Calculated properties

With PBE+U, we obtain for GdCr4Cu3O12 (space group Immm) a largest spin moment on one atom of 6.840 μB.
With PET-OMat-S (machine-learned potential), we obtain for Nb2TiC (space group P63/mmc) a volume of 15.4 Å³ per atom.
With DFT-PBEsol, we obtain for CoAl (space group R-3m) (under biaxial strain of -1% in the (0001) plane) a density of states within about 0.2 eV of the Fermi level of 0.938 states/eV per atom, a mean Fermi velocity of 3.407 10⁵ m/s, a largest spin moment on one atom of 0.567 μB, an energy relative to the unstrained cell of 2.575 meV/atom and a mean in-plane stress, positive in tension of -3.175 GPa.
With PBE+D3(BJ), we obtain for In2GaAlAs4 (space group I-4) a calculated smallest direct gap of 0.422 eV.
Calculations on CoNiCu (space group Imm2) ([010]–[100] shear strain: +3.6%) with DFT-PBEsol yield a net magnetic moment of 0.75 μB per atom.
Calculations on CsInHf2Se6 (space group Amm2) (pressurized to 4 GPa) with DFT-PBEsol yield a density of states within about 0.2 eV of the Fermi level of 0.237 states/eV per atom.
With DFT-PBE, we obtain for Zr4TiN5 (space group C2/m) (under biaxial strain of -1.5% in the (001) plane) a longest distance from Ti to its first shell of neighbours of 2.225 Å and a strain normal to the (001) plane of 0.966 %.
With DFT-PBE, we obtain for rock-salt ScN (space group Fm-3m) a density of states within about 0.2 eV of the Fermi level of 0.021 states/eV per atom, a shear modulus (Hill average) of 157.7 GPa, a Young's modulus (Hill average) of 374.9 GPa, an elastic constant C11 of 390.4 GPa, an elastic constant C12 of 105.7 GPa and an elastic constant C44 of 168.9 GPa.